Computed values

1. 4H-carborundum, defect pair of substitutional arsenic on the silicon site and substitutional titanium on the silicon site, minimum-energy configuration at every charge state: DFT-HSE06 (remark: the pair may not be bound; not checked against measurements) lowest eigenvalue of the elastic dipole tensor in charge state +1, with the Fermi level at the VBM (positive for lattice expansion) 4.7 eV, elastic dipole tensor, middle principal component, q = +1, EF at VBM, positive if the defect expands the lattice 12.9 eV, largest principal elastic dipole component, q = +1, Fermi level referenced to and set at the VBM (positive sign for lattice dilation) 13.2 eV
2. monoclinic HfO2 [P21/c], N on O's site next to Sn on Hf's site, in its lowest form at each charge: DFT-r2SCAN (remark: not checked against measurements) lowest eigenvalue of the elastic dipole tensor in charge state -1, with the Fermi level at the VBM (positive for lattice expansion) -0.3 eV, elastic dipole tensor, middle principal component, q = -1, EF at VBM, positive if the defect expands the lattice 4.8 eV, largest principal elastic dipole component, q = -1, Fermi level referenced to and set at the VBM (positive sign for lattice dilation) 9.5 eV
3. corundum (aluminium oxide), substitutional vanadium on the aluminum site, minimum-energy configuration at every charge state: DD-r²SCAN (remark: the supercell may bias an open shell's anisotropy; not checked against measurements) lowest eigenvalue of the elastic dipole tensor in charge state +1, with the Fermi level at the VBM (positive for lattice expansion) 0.8 eV, elastic dipole tensor, middle principal component, q = +1, EF at VBM, positive if the defect expands the lattice 3.7 eV, largest principal elastic dipole component, q = +1, Fermi level referenced to and set at the VBM (positive sign for lattice dilation) 10.7 eV